an ordered Sc0.75Al0.25N(010) slab (space group C2/m) (4.6 Å film) was studied in HSEsol, where its ionization potential equals 4.00 eV.